DFT results

Task: estimate the GGA-PBEsol result for B2 IrAl (Pm-3m) (at 4 GPa) (remark: without LO-TO splitting).
Answer: maximum zone-center phonon frequency (no LO-TO splitting) 303 cm⁻¹

Q: What does PET-OMat-S (machine-learned potential) give for Cu₅NiRh₄ (P3m1)?
A: The formation enthalpy is 0.07 eV/atom.

Q: What does GGA-PBEsol give for CuGaO₃SSr₂ (P4/nmm) (+1.8% [001]/[110] shear strain)?
A: The harmonic average of the effective mass of holes over crystal directions is 0.851 m₀, the ΔE vs. the undeformed cell is 0.866 meV atom⁻¹ and the shear stress is 1.065 GPa.

Task: estimate the r²SCAN result for orthorhombic AgCNS (Pnnm).
Answer: harmonic average of the effective mass of holes over crystal directions 0.975 m₀

Q: What does GGA-PBEsol give for Ti2CoPt2CuAl2 (P-4m2) (remark: not the ground state)?
A: The near-Fermi-level density of states (DOS, window half-width ≈ 0.2 eV) is 0.550 states/eV per atom, the spin polarisation near the Fermi level is -14.54 % and the max. atomic spin moment ms is 1.377 μ_B.

Task: estimate the SevenNet-l3i5 (machine-learned potential) result for CGe₂Mn₂Zr₂ (I4/mmm) (remark: without LO-TO splitting).
Answer: maximum zone-center phonon frequency (no LO-TO splitting) 525 cm⁻¹

Task: estimate the r²SCAN result for Al₂As₅Ga₅Sb₂ (R3m) (+1.5% axial strain in the [0001] direction).
Answer: calculated band gap Eg 0.00 eV

Task: estimate the PET-MAD-S 1.6+D3(BJ) (machine-learned potential) result for Br₆MgSr₂ (C2/m).
Answer: formation enthalpy -2.35 eV/atom

Q: What does PET-MAD-S 1.6 (machine-learned potential) give for Cd₂Mg₃Se₆Zn (P4̄m2)?
A: The single-crystal elastic constant C44 is 26.49 GPa, the Hill-averaged Poisson ratio is 0.330, the longitudinal sound speed in the polycrystalline material is 4.141 km/s, the transverse wave speed cT in a polycrystalline solid is 2.087 km/s and the θD^el is 233.8 K.

Task: estimate the MACE-MPA-0 (machine-learned potential) result for Cd₃HgS₃Te (P3m1) (at the lattice parameters of HgMg₃S₃Te).
Answer: shear modulus (VRH average) 7.95 GPa, VRH-averaged elastic modulus E 22.85 GPa, single-crystal elastic constant C11 71.11 GPa, single-crystal elastic constant C12 57.76 GPa, single-crystal elastic constant C13 50.19 GPa and single-crystal elastic constant C33 82.64 GPa

Q: What does HSE06 give for La2TbAg (I4/mmm)?
A: The net magnetization is 1.72 μB/atom.

Q: What does PBEsol+DMFT give for CoNi₃Pt₁₂ (P4/mmm)?
A: The largest lasting magnetic moment of any d shell in the paramagnetic regime is 1.712 μ_B, the largest instantaneous d-electron local moment is 1.970 μ_B and the mass enhancement factor is 2.283.

Q: What does PET-OMAD-S (machine-learned potential) give for CaLiAs (P-6m2)?
A: The bulk modulus B0 is 44 GPa.

Q: What does HSEsol give for AsCu₃S₄ (P4̄3m) (ε_biax = -2.4% in the (001) plane)?
A: The near-Fermi-level density of states (DOS, window half-width ≈ 0.2 eV) is 0.092 states/eV per atom.

Q: What does r²SCAN give for AsAu₅Ba₂Sb₂ (P4̄m2)?
A: The formation enthalpy is -0.56 eV/atom.

Task: estimate the GGA-PBEsol result for B₂FeMo (Amm2).
Answer: net magnetization 0.42 μB/atom